r2SCAN predicts that the (101) facet of Ru3VGe2 (space group P4/mmm, tetragonal) (8.5 Å film) has a workfunction of 4.40 eV.
HSE06 predicts that the (110) facet of Pd3NbMg2 (space group P4/mmm, tetragonal) (6.2 Å film) has a workfunction of 3.99 eV.
r2SCAN gives the (10-10) surface of RhSn (space group P63/mmc) (10.1 Å film) a workfunction of 4.25 eV.
PBEsol gives a sheet of PtV2Se6 (space group C2/m) (1 layer) a workfunction of 5.23 eV.
r2SCAN predicts that the (11-20) facet of CrMoC (space group P3m1, trigonal) (4.4 Å film) has a workfunction of 4.09 eV.
vdW-DF2 predicts that the (110) surface of Zr4TiN5 (space group I4/m) (20.1 Å film) has a workfunction of 3.15 eV.
AM05 gives the (11-20) facet of Co2La (space group P6/mmm, hexagonal) (5.8 Å film) a workfunction of 2.77 eV.
PBEsol gives the (10-10) facet of Al3Ni2PdHf3 (space group P-62m, hexagonal) (6.0 Å film) a workfunction of 4.06 eV.
optB86b-vdW gives a (001) film of ScHfAg (about 12 Å thick ({001} on the underlying tetragonal axes)) a workfunction of 3.92 eV.
HISS gives the (010) facet of Sn6CuLa2 (space group Amm2, orthorhombic) (6.7 Å film) a workfunction of 4.11 eV.
mTASK gives the (11-20) facet of ordered ScSe0.5S0.5 (space group R3m, rhombohedral) (7.3 Å film) a workfunction of 2.31 eV.
HISS gives the (10-10) facet of Ti2Si (space group P6_3/mmc, hexagonal) (15.2 Å film) a workfunction of 4.05 eV.
HSE06 predicts that the (001) facet of Zr6N2O (space group Pnnm, orthorhombic) (14.6 Å film) has a workfunction of 2.91 eV.
r2SCAN+rVV10 predicts that the (100) facet of PdCo6 (space group I4/mmm, tetragonal) (5.1 Å film) (remark: doubtful: the cells may differ in a second way, such as a distortion that only some of them made, so their differences needn't come from the stated change) has a workfunction of 4.58 eV.
v2-sregTM predicts that the (010) facet of PdZrGe (space group P2_1/m, monoclinic) (5.9 Å film) has a workfunction of 4.29 eV.
PBEsol gives the (0001) facet of GaMg2 (space group P6_3/mmc, hexagonal) (21.6 Å film) a workfunction of 3.78 eV.
r2SCAN+rVV10 gives the (100) facet of scandium nickel borocarbide (space group I4/mmm, tetragonal) (10.0 Å film) a workfunction of 4.54 eV.
HSE06 predicts that the (001) surface of NiCuAl (space group Cmcm) (5.7 Å film) has a workfunction of 4.68 eV.
r2SCAN gives the (100) surface of IrPdZnSn (space group I-4m2) (10.3 Å film) a workfunction of 4.56 eV.
HISS predicts that the (11-20) facet of NbTaCr2C4 (space group R-3m, rhombohedral) (6.1 Å film) has a workfunction of 4.25 eV.
TASK gives a slab cut parallel to the (0001) plane of elemental lithium (about 15 Å thick, with Mn for the outermost Li) a workfunction of 3.21 eV.
PBEsol gives a neutral sulfur vacancy defect (next to 1 Ta) in a sheet of PtSnTaS6 (27-atom cell) (remark: doubtful) a workfunction of 5.11 eV.
r2SCAN gives a (100) film of Au2Ag12In5 (about 13 Å thick (on the ordered crystal's own axes), with Sn for the outermost In) a workfunction of 4.40 eV.
HSE12 predicts that the (010) surface of ZrTi4Ir (space group C2/m) (6.7 Å film) has a workfunction of 4.22 eV.